Calculated properties

Q: What does r²SCAN give for the (001) face of Fe4PdNi7 (space group P-1, triclinic) (12.3-Å-thick slab)?
A: The E_surf is 2.28 J m⁻².

Q: What does HSE06 give for the (001) face of Mn6Co5Ni (space group Immm, orthorhombic) (18.0-Å-thick slab)?
A: The density of states within about 0.2 eV of the Fermi energy is 0.415 states/eV per atom, the spin polarization near E_F is -52.44 % and the max. atomic spin moment m_s is 3.922 Bohr magnetons.

Q: What does r²SCAN give for Ga3Al3P5As (space group P2, monoclinic)?
A: The a-axis lattice constant is 5.505 Å, the unit cell dimension b is 5.499 Å and the unit-cell parameter c is 8.691 Å.

Q: What does HSE06 give for a neutral Al vacancy in Cu2InAlO4 (space group C2/m) (32-atom cell, from the pure elements) (remark: doubtful: it includes the strain energy of another functional's geometry)?
A: The E_form is 9.94 eV.

Task: estimate the r²SCAN result for Ti-site Mn (Mn_{Ti}) in geikielite (magnesium titanium trioxide) (1/14 substitution).
Answer: total spin moment per cell 3 Bohr magnetons and max. atomic spin moment m_s 2.607 Bohr magnetons

Q: What does MS-PBEl give for Pd substituting for Cu in LaCuO3 (space group Imma) (1 in 8)?
A: The density of states within about 0.4 eV of the Fermi energy is 0.240 states/eV per atom.

Q: What does r²SCAN give for a neutral Ba-site vacancy (V_{Ba}) in Ba3SrPt3 (space group R-3, rhombohedral) (28-atom supercell)?
A: The density of states within about 0.4 eV of the Fermi energy is 0.477 states/eV per atom.

Q: What does LDA give for a neutral Cl interstitial in vacancy-ordered double perovskite Rb2ZrCl6 (space group Fm-3m) (36-atom cell)?
A: The total spin moment per cell is 1 Bohr magnetons and the max. atomic spin moment m_s is 0.390 Bohr magnetons.

Q: What does PBEsol give for a neutral Nb-site vacancy (V_{Nb}) in ordered Ta0.5Nb0.5W (space group Pmmm, orthorhombic) (32-atom simulation cell, with respect to the elemental phases)?
A: The E_form is 3.90 eV.

Task: estimate the LDA result for the (110) surface of CuGaGe (space group F-43m) (6.1 Å film).
Answer: calculated bandgap energy 0.00 eV

Task: estimate the r²SCAN+D3(BJ) result for As-site P (P_{As}) in Cu2AsO4 (space group I4_1/amd, tetragonal) (1/4 substitution) (remark: doubtful: it includes the strain energy of another functional's geometry).
Answer: substitution energy E_sub -3.58 eV

Q: What does r²SCAN give for a neutral Sr-on-Sn antisite (Sr_{Sn}) (site 3 of 3) in SrNb6Sn6 (space group P6/mmm, hexagonal) (26-atom supercell)?
A: The density of states within about 0.4 eV of the Fermi energy is 0.530 states/eV per atom.

Task: estimate the HISS+SOC result for the (100) face of Rb2NiSb2 (space group Cmcm, orthorhombic) (7.3-Å-thick slab) (remark: doubtful: it includes the strain energy of another functional's geometry).
Answer: E_surf 0.16 J m⁻²

Q: What does r²SCAN give for Co-site Ni (Ni_{Co}) in Ir7Co (space group Fm-3m, cubic) (1/4 substitution)?
A: The a-axis lattice constant is 7.639 Å, the ⟨d_NN⟩ (dopant site, 12-fold coordination) is 2.702 Å and the volumetric strain based on volume per atom is -0.109 %.

Q: What does r²SCAN+D3(BJ) give for the (001) face of AlSiP3 (space group Pnma, orthorhombic) (9.1-Å-thick slab) (remark: doubtful: it includes the strain energy of another functional's geometry)?
A: The E_surf is 0.96 J m⁻².

Task: estimate the SCAN result for ordered Zn0.5Cd0.5GeO3 (space group R3, rhombohedral).
Answer: electron band mass 0.22 m_e

Q: What does PBEsol give for the (11-20) surface of La2FeSnO6 (space group R-3) (11.6 Å film) (remark: not the ground state)?
A: The calculated bandgap energy is 0.00 eV.

Q: What does HSE06 give for Mo-site vanadium (site 3 of 3) in HfMoN2 (space group P312, trigonal) (1/9 substitution)?
A: The substitution energy E_sub is -0.84 eV.

Q: What does HSE06 give for the (010) face of ordered Mg0.5Cd0.5S0.5Se0.5 (space group Cm, monoclinic) (4.2-Å-thick slab)?
A: The E_surf is 0.35 J m⁻².

Q: What does ωB97X give for a neutral Nb-site vacancy (V_{Nb}) in Y3NbO7 (space group C222_1, orthorhombic) (44-atom supercell)?
A: The calculated E_LUMO − E_HOMO is 4.832 eV, the total spin moment per cell is 5 Bohr magnetons and the max. atomic spin moment m_s is 0.892 Bohr magnetons.

Task: estimate the r²SCAN result for Ca at a substitutional site (Ca_{Au}) in gold (6.25% Ca-doped).
Answer: density of states within about 0.4 eV of the Fermi energy 0.291 states/eV per atom

Task: estimate the PBEsol+DMFT result for WV2O6 (space group P4_2/mnm, tetragonal).
Answer: maximum dynamically screened moment of a d shell in the paramagnetic state 1.840 Bohr magnetons and maximum equal-time d-shell moment 2.125 Bohr magnetons

Task: estimate the PET-MAD-S 1.6 (machine-learned potential) result for Mg4Ag6InHg (space group P2/m).
Answer: enthalpy of formation -0.16 eV/atom

Q: What does SevenNet-0 (machine-learned potential) give for the (100) face of rubidium difluoroiodate (space group Pca2_1, orthorhombic) (8.4-Å-thick slab)?
A: The E_surf is 0.17 J m⁻².